Simulation summary

When Ba₅Sb₃O (I4/mcm, no. 140) is calculated with r2SCAN+rVV10, the K_0 is 31 GPa.

We ran r2SCAN on the Co-Ga compound Co₅Ga (C2/m, no. 12) and found that its K_0 is 188 GPa.

We ran r2SCAN on lithium hexafluorophosphate (LiPF₆) (R3̄, no. 148) and found that its K_0 is 24 GPa.

We ran r2SCAN on potassium wolframate (K₂WO₄) (C2/m, no. 12) and found that its K_0 is 33 GPa.